At the r2SCAN level, Zr2Co3Si4 (Cmce, no. 64) shows a mean Bader atomic volume of zirconium of 12.9 Å3, a mean Bader atomic volume of cobalt of 12.9 Å3 and a mean Bader atomic volume of silicon of 13.8 Å3.

At the r2SCAN+rVV10 shifted to the HSE06 gap level, Cs4Tc6S13 (C2/c, no. 15) shows a theoretical E_onset − E_g of 0.08 eV, a lowest photon energy with direct absorption coefficient α_dir ≥ 10 μm⁻¹ of 2.15 eV, an α at 589 nm (direct transitions only) of 6.5 per μm and an ideal solar cell efficiency η (thickness L = 0.5 μm, direct absorption) of 26.6 %.

According to r2SCAN+rVV10, La4SnBi2Se (P2/m, no. 10) has a number of electrons in occupied 5d states per La atom of 2.0, an occupied La 5d band center relative to the Fermi level of -2.03 eV, a number of electrons in occupied 4f states per La atom of 0.1, an occupied La 4f band center relative to the Fermi level of -1.33 eV, a number of electrons in occupied 5s states per Sn atom of 1.4 and an occupied Sn 5s band center relative to the Fermi level of -6.53 eV.

According to r2SCAN+rVV10, MgSe (I4/m, no. 87) has a mean Bader atomic volume of magnesium of 6.9 Å3 and a mean Bader atomic volume of selenium of 48.5 Å3.